Simulation summary

Compound & Space group & System & Theory & Remark & Result \\
\hline
RhCu4 & I4/m & neutral Rh vacancy, 30-atom cell & hybrid DFT (HSE06) & - & density of states within about 0.4 eV of the Fermi level 0.290 states/eV per atom \\
Mo$_5$W$_5$Ge$_6$ & P1, No. 1 & - & r2SCAN+SOC & - & density of states within about 0.4 eV of the Fermi level 0.601 states/eV per atom \\
In$_3$Au$_2$Sb & P$\bar{4}$m2, No. 115 & Ga$_\text{Au}$, sublattice concentration 1/8 & hybrid DFT (HSE06) & - & density of states within about 0.4 eV of the Fermi level 0.325 states/eV per atom \\
Ti$_3$MgC & Pm$\bar{3}$m, No. 221 & neutral Mg$_\text{Ti}$, simulation box of 40 atoms & r2SCAN+D3(BJ)-ATM & - & density of states within about 0.4 eV of the Fermi level 0.583 states/eV per atom \\
TiCuAl & I4mm & Ag substituting for Cu, 1 in 9 & optB88-vdW & - & density of states within about 0.4 eV of the Fermi level 0.697 states/eV per atom \\
NiCo$_3$As$_3$S$_5$ & R3, No. 146 & - & DFT (LDA) & - & density of states within about 0.4 eV of the Fermi level 0.540 states/eV per atom \\
Zn$_4$AuPtLa$_2$ & Amm2, No. 38 & - & hybrid DFT (HSE06) & - & density of states within about 0.4 eV of the Fermi level 0.435 states/eV per atom \\
Zr4In2N & I41/amd & - & HISS & - & density of states within about 0.4 eV of the Fermi level 0.431 states/eV per atom \\
Pd$_3$Se$_4$ & I4$_1$/amd, No. 141 & - & DFT (LDA) & - & density of states within about 0.4 eV of the Fermi level 0.529 states/eV per atom \\
Ga$_3$Co$_2$Fe$_3$ & R3m, No. 160 & neutral Co$_\text{Ga}$ (site 3 of 3), simulation box of 48 atoms & vdW-DF2 & doubtful & density of states within about 0.4 eV of the Fermi level 0.839 states/eV per atom; spin polarisation near the Fermi level -8.24 %; net spin moment of the cell 4.393 μB; largest spin moment on one atom 2.475 μB \\
Rh$_2$TaMg & I4/mmm, No. 139 & neutral V$_\text{Mg}$, simulation box of 32 atoms & DFT (PBEsol) & - & density of states within about 0.4 eV of the Fermi level 0.400 states/eV per atom \\
AuInAs$_2$ & C2/m, No. 12 & neutral V$_\text{As}$, simulation box of 36 atoms & DFT (PBEsol) & - & density of states within about 0.4 eV of the Fermi level 0.303 states/eV per atom \\